According to MACE-MPA-0 (machine-learned potential), SiCoGe in Pnma has an atomic volume of 14.4 Å³ per atom.